As2 Hf1 S2 (space group R3̄m), temperature: 300
functional: Boltzmann equation in r2SCAN+rVV10
mean width of the phonons, as a share of their frequency, in r2SCAN with dispersion forces at 300 K: 1.9 %
share of the lattice thermal conductivity that is tunnelling between modes at 300 K by the Boltzmann equation in r2SCAN: 0.00 %

rubidium indium antimonide Rb₃In₁₀Sb₇ (space group Cc), temperature: 300
functional: Boltzmann equation in r2SCAN+rVV10
mean width of the phonons, as a share of their frequency, in r2SCAN with dispersion forces at 300 K: 7.9 %
share of the lattice thermal conductivity that is tunnelling between modes in r2SCAN with dispersion forces at 300 K: 45 %

copper beryllium telluride Cu₂Be₁₃Te₁₄ (space group P222₁)
functional: Boltzmann equation in r2SCAN+rVV10
mean width of the phonons, as a share of their frequency, in r2SCAN with dispersion forces at 300 K: 3.5 %
mean lattice thermal conductivity at 300 K by the Boltzmann equation in r2SCAN: 2.97 W/(m K)

Ag2 As1 O10 P1 Ti2 (space group Pna2₁), temperature: 300
functional: Boltzmann equation in r2SCAN+rVV10
mean width of the phonons, as a share of their frequency, in r2SCAN with dispersion forces at 300 K: 4.4 %
share of the lattice thermal conductivity that is tunnelling between modes in r2SCAN with dispersion forces at 300 K: 67 %

copper mercury gallium telluride CuHg₂GaTe₄ (space group I4̄), temperature: 300
functional: Boltzmann equation in r2SCAN+rVV10
mean width of the phonons, as a share of their frequency, in r2SCAN with dispersion forces at 300 K: 4.3 %
share of the lattice thermal conductivity that is tunnelling between modes at 300 K by the Boltzmann equation in r2SCAN: 6.42 %

cesium dysprosium bismuth selenide CsDyBi₂Se₅ (space group Pnma), temperature: 300
functional: Boltzmann equation in r2SCAN+rVV10
mean width of the phonons, as a share of their frequency, in r2SCAN with dispersion forces at 300 K: 2.9 %
share of the lattice thermal conductivity that is tunnelling between modes in r2SCAN with dispersion forces at 300 K: 19 %

RbCd7Tl3In3Sb13 (space group R3m), temperature: 300
functional: Boltzmann equation in r2SCAN+rVV10
mean width of the phonons, as a share of their frequency, in r2SCAN with dispersion forces at 300 K: 11.1 %

intermetallic Hg₄Sn₂₃ (space group I4̄3m), temperature: 300
functional: Boltzmann equation in r2SCAN+rVV10
mean width of the phonons, as a share of their frequency, in r2SCAN with dispersion forces at 300 K: 8.2 %

K2Cd2Te3 (space group P41212), temperature: 300
functional: Boltzmann equation in r2SCAN+rVV10
mean width of the phonons, as a share of their frequency, in r2SCAN with dispersion forces at 300 K: 10.4 %